| Compound | Space group | System | Theory | Remark | Total-energy difference E − E(ordered Pmm2) [meV/atom] |
|---|---|---|---|---|---|
| GaInPAs | I-4m2 | - | optB88-vdW | - | 8.115 |
| Zn3HgSe4 | Fmm2 | Aem2 order | PBEsol+D3(BJ) | doubtful: it includes the strain energy of another functional's geometry | -2.190 |
| MoSi3C4 | #42 | Amm2 atomic arrangement | vdW-DF2 | doubtful: it includes the strain energy of another functional's geometry | 81.29 |
| TaNb3N4 | #15 | - | LDA (VWN) | doubtful: it includes the strain energy of another functional's geometry | -0.894 |
| CdHgSSe | #17 | - | PET-OMat-S (machine-learned potential) | - | -0.001 |
| In4AsSb3 | #38 | - | TM | doubtful: it includes the strain energy of another functional's geometry | 6.171 |
| Ga2Al2AsSb3 | Pmm2 | Pm order | HSE06 | - | 1.162 |
| Mg2HgZnSeTe3 | Pm | - | HSE06 | - | -19.96 |
| Zn6SSe2Te3 | Aem2 | - | LDA | doubtful: it includes the strain energy of another functional's geometry | -1.115 |
| CaSnCd2O4 | #1 | - | OFR2 | doubtful: it includes the strain energy of another functional's geometry | -19.56 |
| In2GaBP4 | #39 | - | HSE06 | - | -34.44 |